At the r²SCAN+U level, Cs<sub>2</sub>NaCoF<sub>6</sub> (space group R-3m) shows a calculated density of 4.52 g/cc and an energy relative to the most stable decomposition products of -30 meV/atom.
According to r2SCAN, La<sub>2</sub>SeS<sub>2</sub> (space group I-42d) has a V/N of 26 Å^3/atom.